Formula  Space group  System  Theory  Result  measured
2H-WSe2  P63/mmc  +3% shear strain between [11-20] and [0001]  DD-r2SCANH  calculated E_g 1.47 eV  unstrained WSe2 (layer-type, P63/mmc): band gap 1.2 eV
S2 Se2 Ta1 W1  P3m1  +3% (0001) biaxial strain, out-of-plane dimension fixed  DFT (LDA)  density of states N(E) averaged over approximately E_F ± 0.2 eV 0.464 states/eV per atom  -